Calculated properties

the product complex of the gas-phase protolysis Sb(N(CH3)2)3 + HCl → Sb(N(CH3)2)2Cl + HN(CH3)2, singlet
functional: ωB97X-D3(BJ)
d(Sb–N) for the bond broken by the reaction: 2.75 angstrom
MBO of the Sb–N bond that breaks in the reaction: 0.13
d(H–Cl) for the bond broken by the reaction: 3.29 angstrom
MBO of the H–Cl bond that breaks in the reaction: 0.00
r_Sb–Cl (bond formed during the reaction): 2.39 angstrom
MBO(Sb–Cl) for the bond formed during the reaction: 0.88

gas-phase ligand-exchange reaction Sb(N(CH3)2)3 + Al(CH3)3 → Sb(N(CH3)2)2(CH3) + Al(N(CH3)2)(CH3)2
functional: ωB97X-D3(BJ)
internuclear separation of the reacting Sb–N bond in the first reactant: 2.01 angstrom
BO_Mayer(Sb–N) of the reacting bond in reactant 1: 0.89
Hirshfeld atomic charge on antimony in reactant 1: 0.45 e
second reactant's reacting Al–C bond length: 1.96 angstrom
Mayer bond order of the reacting Al-C bond in the second reactant: 1.05
net atomic charge of Al in the second reactant from Hirshfeld analysis: 0.59 e